crystal  space group  system  functional  remark  result
ZnO  -  -  PET-MAD-S 1.6 (machine-learned potential)  -  min. optical phonon freq. at Γ (imag. as negative) 92.08 cm-1
CsRbPtCl6  F-43m  at 8 GPa  DFT (PBEsol)  -  min. optical phonon freq. at Γ (imag. as negative) 74.37 cm-1
GaN  -  sheet  DFT (PBE)  -  min. optical phonon freq. at Γ (imag. as negative) 284.8 cm-1
HfB2  P6/mmm  cell parameters taken from AlB2  DFT (LDA)  -  min. optical phonon freq. at Γ (imag. as negative) 558.9 cm-1
AlN  -  under biaxial strain of +1.6% in the (11-20) plane  DFT (PBEsol)  -  min. optical phonon freq. at Γ (imag. as negative) 230.1 cm-1
Cu2Al3  P-3m1  (0001) plane strained biaxially by +1.6%, remaining dimensions unchanged  DFT (r2SCAN)  -  min. optical phonon freq. at Γ (imag. as negative) 115.1 cm-1
In3PAsSb  Imm2  -  PET-OMat-S (machine-learned potential)  -  min. optical phonon freq. at Γ (imag. as negative) 41.22 cm-1
Nb2Mo  Fmmm  -  PET-OMAD-S (machine-learned potential)  -  min. optical phonon freq. at Γ (imag. as negative) 122.6 cm-1
hexagonal diamond Si  P63/mmc  -  DFT (r2SCAN)  -  min. optical phonon freq. at Γ (imag. as negative) 109.4 cm-1
Cs2AgInCl6 double perovskite  Fm-3m  -  DFT (r2SCAN)  -  min. optical phonon freq. at Γ (imag. as negative) 44.76 cm-1
YScGa2O6  P21/c  -  MACE-MPA-0 (machine-learned potential)  -  min. optical phonon freq. at Γ (imag. as negative) -61.68 cm-1
LaBiAl2O6  R32  -  DFT (PBE)  -  min. optical phonon freq. at Γ (imag. as negative) -86.01 cm-1; average ε∞ 5.831; long-wavelength refractive index n∞ averaged over polarisation directions 2.415; Δn (ne − no) 0.028
ordered MgSn0.5Ge0.5O3  R3  -  DFT (PBEsol)  -  min. optical phonon freq. at Γ (imag. as negative) 168.9 cm-1; average ε∞ 3.767; long-wavelength refractive index n∞ averaged over polarisation directions 1.941; Δn (ne − no) -0.101
WS2  -  sheet, -1.5% biaxial strain in its plane  DFT (LDA)  -  min. optical phonon freq. at Γ (imag. as negative) 301.7 cm-1
PdNiZn2  Pmmm  sheared by +2.4% between the [100] and [001] axes  DFT (PBE)  -  min. optical phonon freq. at Γ (imag. as negative) 124.2 cm-1
ScPb2NbO6  P4/mmm  -  MACE-MPA-0+D3(BJ) (machine-learned potential)  -  min. optical phonon freq. at Γ (imag. as negative) -191.6 cm-1
ThMn2Si2  I4/mmm  -  PET-OMat-S (machine-learned potential)  not the ground state  min. optical phonon freq. at Γ (imag. as negative) 137.3 cm-1
Sr4HgSnS6  P-3m1  -  PET-OMat-S (machine-learned potential)  -  min. optical phonon freq. at Γ (imag. as negative) 17.18 cm-1
4H-GeC  P63mc  under biaxial strain of +2% in the (0001) plane  DFT (LDA)  -  min. optical phonon freq. at Γ (imag. as negative) 123.7 cm-1
Ge5Si  P3m1  under biaxial strain of +1% in the (0001) plane  GFN1-xTB (tight binding)  -  min. optical phonon freq. at Γ (imag. as negative) 49.06 cm-1
tetragonal TlInSe2  I4/mcm  -  DFT (LDA)  -  min. optical phonon freq. at Γ (imag. as negative) 22.17 cm-1
L10 NiFe  P4/mmm  -1% biaxial strain in the (001) plane  SevenNet-l3i5 (machine-learned potential)  -  min. optical phonon freq. at Γ (imag. as negative) 185.1 cm-1
PbSi2C3  Imm2  +2.4% strain applied along the [010] axis  DFT (PBE)  -  min. optical phonon freq. at Γ (imag. as negative) 155.4 cm-1
BaAg2Se2  I4/mmm  (001) plane strained biaxially by +2%, remaining dimensions unchanged  SevenNet-0 (machine-learned potential)  -  min. optical phonon freq. at Γ (imag. as negative) 34.78 cm-1
GaAl2  P-3m1  -  DFT (PBE)  -  min. optical phonon freq. at Γ (imag. as negative) 62.83 cm-1
TaMo  Cmmm  under biaxial strain of +0.75% in the (100) plane  PET-OMat-S (machine-learned potential)  -  min. optical phonon freq. at Γ (imag. as negative) 156.9 cm-1
SrMgTi2O6  I4mm  -  DFT (PBE)  -  min. optical phonon freq. at Γ (imag. as negative) -67.77 cm-1; average ε∞ 4.300; long-wavelength refractive index n∞ averaged over polarisation directions 2.074; Δn (ne − no) -0.124
TiBiFe2O6  R3  -  PET-OMat-S (machine-learned potential)  not the ground state  min. optical phonon freq. at Γ (imag. as negative) 108.3 cm-1
BC8 Sn  -  -  DFT (r2SCAN)  -  min. optical phonon freq. at Γ (imag. as negative) 41.86 cm-1
2H β-GaSe  -  sheared by +2.25% between the [1-100] and [0001] axes  PBE+D3(BJ)  -  min. optical phonon freq. at Γ (imag. as negative) 17.74 cm-1
WB4  Immm  -  DFT (PBEsol)  -  min. optical phonon freq. at Γ (imag. as negative) 316.0 cm-1
ordered Sc0.75In0.25N  C2/m  -  DFT (PBEsol)  -  min. optical phonon freq. at Γ (imag. as negative) 135.3 cm-1